Calculated properties

formula & symmetry & system & method & remark & result \\
\hline
TaRhNi$_{4}$ intermetallic & F-43m, no. 216 & - & HSE06 & - & ΔH$_{f}$ -0.20 eV/atom \\
Sr$_{2}$ZrAlO$_{6}$ (strontium zirconium aluminum oxide) & Fm-3m, no. 225 & vanadium-for-zirconium substitution, 1 out of 4 & HSE06 & - & density of states N(E) averaged over approximately E$_{F}$ ± 0.4 eV 0.329 states/eV per atom \\
Ru4Al3B2 & P4/mmm & neutral Al vacancy (next to 2 Al, 4 B and 8 Ru), 36-atom cell, from the pure elements & HSE06 & doubtful: it includes the strain energy of another functional's geometry & formation energy 3.13 eV \\
Sc$_{2}$AlN$_{3}$ (scandium aluminum nitride) & C2/m, no. 12 & - & r2SCAN & - & ΔH$_{f}$ -1.85 eV/atom \\
Sr$_{2}$Ag$_{2}$ZrS$_{5}$ (strontium silver zirconium sulfide) & C2/m, no. 12 & (010) slab, 3.9 Å thick layer & optB88-vdW & - & electron affinity χ 3.54 eV \\
PdNiF$_{6}$ (palladium nickel fluoride) & R-3, no. 148 & $\mathrm{Cu_{Ni}}$ center, 1 out of 4 & PBEsol & - & ΔE$_{sub}$ 0.79 eV \\
WPt$_{3}$Cu$_{2}$ intermetallic & P4/mmm, no. 123 & (101) slab, 10.7 Å thick layer & rMS-RPBEl & - & density of states N(E) averaged over approximately E$_{F}$ ± 0.2 eV 0.663 states/eV per atom \\
Zr$_{2}$Sn$_{2}$S$_{3}$Se$_{5}$ & P3m1, no. 156 & $\mathrm{As_{Se}}$ center (site 2 of 5), 1 out of 20 & HSE06 & doubtful: a missing or small moment may come from starting with too little spin, or none & calculated maximum bandgap in the neighbourhood of the Fermi energy 0.569 eV; calculated HOMO-LUMO gap 0.000 eV; total spin magnetic moment of the cell 0.000 Bohr magnetons; highest spin magnetic moment among all atomic sites 0.000 Bohr magnetons \\
Fe$_{3}$Ir intermetallic & Pmmn, no. 59 & (100) slab, 6.0 Å thick layer & MS-PBEl & doubtful & electron work function 4.95 eV \\
ordered W$_{0.75}$Mo$_{0.25}$N(110) slab & Pmn2$_{1}$, no. 31 & 8.1 Å thick layer & HISS & - & calculated band-gap energy 0.00 eV \\
(100)-oriented B2CCo2Tm surface & I4/mmm & 3.5 Å film & PET-OMat-S (machine-learned potential) & - & surface energy per unit area 2.17 J m-2 \\
SrMnSi & P4/nmm & - & LDA & - & density of states N(E) averaged over approximately E$_{F}$ ± 0.4 eV 0.812 states/eV per atom; spin polarisation near the Fermi level -20.01 %; highest spin magnetic moment among all atomic sites 2.058 Bohr magnetons \\